DFT results

At the r²SCAN level, orthorhombic MoWCr₂Ni₂ in No. 51 (2 + 2 superlattice) shows an average distance between Mo and its 16 nearest neighbours of 2.801 Å.